{"formula": "upper-layer-shifted PtSSe/PtS2 bilayer, 1/6 of the long diagonal from AbC CaB, with PtSSe on top ordered S-Pt-Se from the bottom", "case": "strain-matched to a common lattice, stacking letters run upward with anion sites capitalized, AbC AbC falls at 1/3", "xc": "r2SCAN+rVV10", "remark": "not checked against measurements", "relative energy with respect to AbC AbC stacking [meV per unit cell]": 82.36, "vertical separation between the closest atomic planes of neighboring layers [Å]": 3.367, "Δφ (electrostatic potential in vacuum, above minus below) [mV]": 714.4}
{"formula": "a parallel bilayer of CdI2-type ZnBr2 on SnSe2 in AbC CaB stacking", "case": "sites lettered from the bottom, anions in capitals, strained to a common lattice", "xc": "rev-vdW-DF2", "remark": "not checked against measurements; sensitive to the choice of valence shells", "relative energy with respect to AbC AbC stacking [meV per unit cell]": 64.33, "vertical separation between the closest atomic planes of neighboring layers [Å]": 3.815}
{"formula": "parallel bilayer of CdI2-type PbBr2 midway between AbC AbC and AbC BcA stacking", "case": "stacking order: bottom → top, anions: uppercase", "xc": "DFT-LDA", "remark": "not checked against measurements", "relative energy with respect to AbC AbC stacking [meV per unit cell]": 22.08, "vertical separation between the closest atomic planes of neighboring layers [Å]": 2.980}
{"formula": "parallel bilayer of CdI2-type ZnBr2 on ZrS2 in AbC CaB stacking", "case": "anion positions in capital letters, lowest plane first, strained to remove the lattice mismatch", "xc": "HSE06-D3(BJ) on r2SCAN+rVV10 geometries", "remark": "not checked against measurements; sensitive to the layer spacing, which this method didn't relax", "relative energy with respect to AbC AbC stacking [meV per unit cell]": 87.33}
{"formula": "HfSSe/SnS2 van der Waals bilayer in AbC BcA stacking, upper HfSSe layer with S facing SnS2, Se facing vacuum and Hf in between", "case": "anion positions in capital letters, lowest plane first, strained to remove the lattice mismatch", "xc": "r2SCAN+rVV10", "remark": "not checked against measurements", "relative energy with respect to AbC AbC stacking [meV per unit cell]": 12.16, "vertical separation between the closest atomic planes of neighboring layers [Å]": 3.126, "Δφ (electrostatic potential in vacuum, above minus below) [mV]": 11.9, "interlayer shear mode frequency in the rigid-layer approximation [cm^-1]": 13.3, "layer-breathing mode (LBM) frequency for rigid layers [cm^-1]": 30.2, "areal density of electrons transferred from the bottom to the top layer [×10¹² cm⁻²]": -1.69}